Computed values

cubic Mo [Im-3m, no. 229], freestanding NW (wire axis ∥ [100], D = 1.95 nm), 60 atoms per repeat, 300 K, current along the wire, by projection on atomic spheres by DFT-r2SCAN => share of the ballistic conductance (on the undercoordinated atoms) 59.0 %
gaseous ethyldimethylamine (NEtMe2), C atom (bonded to 3 H and C), isolated molecule by all-electron r2SCAN ΔSCF on r2SCAN+rVV10 geometries => core-level C 1s binding-energy shift (relative to C bonded to 4 H in gaseous CH4) -0.34 eV
m-HfO2, defect pair of Al on the Hf site and Li at an interstitial site, charge 0, atom: O with 1 Li at 2.00 Å, 1 Al at 2.01 Å and 2 Hf at 2.13 to 2.20 Å, 2.0 Å from the defect by HSE06 ΔSCF on r2SCAN geometries (remark: such values missed their lab check) => core-level O 1s binding-energy shift (relative to the same site in the perfect crystal) -0.13 eV, core-level O 1s binding-energy shift (relative to the mean over O's sites in the perfect crystal) -0.39 eV
alpha-Al2O3, defect pair of Ca on the Al site and N on the O site, in its lowest form at each charge by DFT-HSE06 (remark: not checked against measurements) => change in formation energy at a hydrostatic volume change of -1.5% (charge 0) 354 meV, change in formation energy at a hydrostatic volume change of +1.5% (charge 0) -353 meV, change in formation energy at -2% biaxial strain in the (001) plane (charge 0) 707 meV, change in formation energy at +2% biaxial strain in the (001) plane (charge 0) -732 meV, change in formation energy at -1% strain under uniaxial stress along [100] in the most favourable orientation (charge 0) 72 meV, change in formation energy at +1% strain under uniaxial stress along [100] in the most favourable orientation (charge 0) -202 meV
4H-SiC [P63mc], Ga on Si's site next to Sc on Si's site, 4H polytype, charge -1, spin 1/2, on the hexagonal site of Si and the quasi-cubic site of Si, about Cs symmetry, nucleus: Si with 4 C at 1.83 to 1.88 Å, 1.83 Å from the atom with the most spin, mean of 2 alike by DD-PBE0 on HSE06 geometries => net spin on the atom (in its Voronoi cell) 0.004 electrons
dissociation of adsorbed CCHCHCC into adsorbed CHCHC and C2 on the Al-terminated (110) surface of D0₂₃ ZrAl3 by harmonic transition-state theory on optB88-vdW//rev-vdW-DF2 (remark: the same calculation in rev-vdW-DF2 missed its lab check on barriers) => log10 of the forward rate constant in s⁻¹ (200 °C) -3.0, log10 of the forward rate constant in s⁻¹ (300 °C) -0.3, log10 of the forward rate constant in s⁻¹ (400 °C) 1.6, log10 of the backward rate constant in s⁻¹ (300 °C, per site at unit coverages) 3.5
clean 2×1-reconstructed Si(001) surface, band of the Si-H stretch of SiH bonded to Ge and two Si (one mode per cell) at the reacting site after the step Ge2H6(g) → Ge2H5* + H* (at the two atoms of one dimer (bare Si and bare Ge)), 2.4 nm² cell by DFT-PBEsol (remark: the product may have lower forms) => harmonic wavenumber 2086 cm-1
(101)-oriented alpha-cristobalite SiO2 with 4.9 Q3 Si-OH surface sites per nm², band of the Si-O stretch of O bonded to Al and Si (mixed with the Al-O stretch of O bonded to Al and Si; one mode per cell) at the reacting site before the step Al-O-H* + HfCl4 → Al-O-HfCl3* + HCl (earlier: AlMe3 monomer binds at O-H and loses Me as CH4, then H2O replaces the grafted group's Me with OH, releasing CH4 (twice)), 1.6 nm² cell by r2SCAN+rVV10 (remark: not checked against measurements) => infrared intensity (per cell, field normal to the surface) 61 km/mol